## trigonal W2TiCr2N5 [P3m1, No. 156], +2% equibiaxial strain in (0001)
DFT (PBEsol) results
average volume per atom: 9 Å3/atom